Computed values

BaCa₃Te₄O₁₆ (space group P2, No. 3) was studied in r2SCAN, where its atomic volume equals 14.7 Å^3/atom.

Within r2SCAN, Ca3Al2Hf2SiO12 (space group I41/acd) is found to have a ρ of 5.20 g/cm³, an E_hull (compound itself excluded from the hull) of -15 meV/atom and a cohesive energy (E_coh) of 6.75 eV per atom.

The (210) surface plane of BaLaAlTiO₆ (space group F4̄3m, No. 216) was studied in r2SCAN, where its surface formation energy equals 1.42 J/m2.

Within r2SCAN, the (210) surface of LaYAl2O6 (space group Pmn21) is found to have a surface formation energy of 1.56 J/m2.

Sc₃HfP₄ (space group Cmmm, No. 65) was studied in r2SCAN, where its ρ equals 4.92 g/cm³, its E_hull (compound itself excluded from the hull) equals -1 meV/atom, its cohesive energy (E_coh) equals 5.66 eV per atom and its total DOS at the Fermi energy equals 0.20 per eV per atom.

Within r2SCAN+rVV10, Zn₄InAsSe₄ (space group R3m, No. 160) is found to have an enthalpy of formation of -0.70 eV per atom.

The (101̄4) surface plane of LuHfN₂ (space group R3̄m, No. 166) was studied in r2SCAN, where its workfunction equals 1.71 eV.

Within r2SCAN+rVV10, Zr₃Pb₂B₄ (space group P3̄m1, No. 164) is found to have an enthalpy of formation of -0.73 eV per atom.

BaMgO₂ (space group P3₁21, No. 152) was studied in r2SCAN, where its ion-clamped dielectric constant (r²SCAN) equals 3.40.

Within r2SCAN, EuB2O4 (space group Pbcn) is found to have an enthalpy of formation of -2.87 eV per atom.

Sr2Ca4OF10 (space group R-3m) was studied in r2SCAN, where its enthalpy of formation equals -4.09 eV per atom.

Within r2SCAN, YbAgSn (space group P6̄m2, No. 187) is found to have a bulk modulus B_0 of 62 GPa.

ordered Mg₀.₂Zn₀.₈Te (space group P3m1, No. 156) was studied in r2SCAN+rVV10, where its elastic shear modulus equals 21 GPa and its Young's modulus (Y) equals 55 GPa.

Ni₂RuWRe₂O₁₁F (space group P1̄, No. 2) was studied in r2SCAN, where its bulk modulus B_0 equals 195 GPa.

Within r2SCAN+rVV10, Cs₁₂Ag₅BiCuV₅Te₂₀Se₄ (space group F222, No. 22) is found to have a ρ of 5.06 g/cm³, an E_hull (compound itself excluded from the hull) of 87 meV/atom and a cohesive energy (E_coh) of 3.18 eV per atom.

inverse Heusler Mn₂CoSi was studied in r2SCAN, where its highest magnetic moment on any atom equals 3.08 Bohr magnetons, its magnetization equals 0.78 T and its Fermi-level spin polarization magnitude equals 100 %.